Computed values

According to PBEsol+D3(BJ)+SOC, the (0001) face of 4H-germanium (space group P6₃/mmc) (13.1 Å thick hydrogen-passivated film) (remark: doubtful: it includes the strain energy of another functional's geometry) has a surface formation energy with respect to the bulk and H₂ molecules of 0.468 J m⁻².
At the PBEsol level, a nitrogen atom occupying an oxygen lattice site (3-fold site) in monoclinic zirconium(IV) oxide (space group P2₁/c) (1 out of 16) shows a net spin magnetization integrated over the cell of 1 Bohr magnetons and a maximum local spin moment of 0.571 Bohr magnetons.
At the PBEsol level, PbHgSTe (space group R3m) shows an a-axis length of 4.797 Å, a c-axis length of 18.71 Å, a mass per unit volume of 7.581 g/cm3, a mean distance to the closest neighbouring atom of 2.724 Å and a shortest interatomic distance d_min of 2.623 Å.
At the SCAN level, the (111) face of L12 SnPd₃ (space group Pm3̄m) (13.8 Å slab) shows an electron work function of 4.87 eV.
At the PBEsol level, ordered Sn₀.₅Si₀.₅O₂ (space group C222₁) shows a mass per unit volume of 3.592 g/cm3, a mean distance to the closest neighbouring atom of 1.688 Å, a b of 7.233 Å, a c-axis length of 7.475 Å and a mean separation ⟨d⟩ between tin and its 4 closest neighbors of 1.945 Å.
According to PBE, the (112̄0) face of Ge₂SbAuTe₅ (space group P3m1) (6.3 Å slab) has a computed VBM–CBM gap of 0.00 eV.
At the PET-OMat-S (machine-learned potential) level, Co₂Rh₂Ru (space group I4/mmm) shows a bulk modulus B of 196 GPa.
According to PW91, the (100) face of rutile tin(IV) oxide (9.5 Å slab) has a valence band maximum below the vacuum level of 8.15 eV. Experiment gives SnO2 (P42/mnm) an ionisation energy of 7.9 eV (valence band maximum relative to vacuum).